Simulation summary

With r2SCAN, we obtain for Zr2NbWC4 (C2/m) (+1.2% uniaxial strain along [100]) an average volume per atom of 11.9 Å³ per atom. With PBE, we obtain for SrHgPCl (Pmm2) an average volume per atom of 29.4 Å³ per atom.